{"compound": "IrF* dissociation to Ir* and F* on Ir(111) at a preadsorbed Si coverage of 16.5 nm⁻²", "system": "1.03 nm² cell", "method": "rev-vdW-DF2", "remark": "the layer has a lower arrangement that the search missed; the barrier may be far too high, as the path may not begin at the reactant's lowest pose; the surface itself rearranges; counts from the reactant's rearranged layer; the top may be too high, as its layer is in a higher form than the reactant's; the layer is metastable", "iridium-fluorine distance in the activated complex (bond being broken) [Å]": 2.09, "imaginary frequency of the transition state (magnitude, rigid slab) [cm^-1]": 23, "Bader charge on the adsorbate in the transition state (net) [e]": -1.79, "ZPE correction to Ea,fwd [eV]": -0.02}
{"compound": "IrF3(ads) → IrF2(ads) + F(ads) on IrAl(110) with mixed Al/Ir termination", "method": "rev-vdW-DF2", "remark": "further bonds break past the saddle", "iridium-fluorine distance in the activated complex (bond being broken) [Å]": 2.35, "imaginary frequency of the transition state (magnitude, rigid slab) [cm^-1]": 143, "Bader charge on the adsorbate in the transition state (net) [e]": -1.69, "ZPE correction to Ea,fwd [eV]": -0.04}